First-principles data

Q: What does DFT (r2SCAN) give for a neutral vacant Ti site (Va_{Ti}) in tetragonal TiSb2 (I4/mcm) (24-atom cell, Ti-rich)?
A: The defect formation energy is 2.09 eV.

Q: What does optB86b-vdW give for a neutral vacant B site (Va_{B}) in hexagonal ordered Hf0.5Ti0.5B2 (P6/mmm) (24-atom cell, from the pure elements) (remark: doubtful: it includes the strain energy of another functional's geometry)?
A: The defect formation energy is 3.63 eV.

Task: estimate the PET-MAD-S 1.6 (machine-learned potential) result for a neutral vacant Zn site (Va_{Zn}) (site 2 of 4) in trigonal CdZn2S3 (P3m1) (36-atom cell, from the pure elements).
Answer: defect formation energy 4.63 eV

Task: estimate the DFT (r2SCAN) result for a neutral vacant N site (Va_{N}) (site 3 of 4) in monoclinic YSc5N6 (P2/m) (24-atom cell, from the pure elements).
Answer: defect formation energy 4.07 eV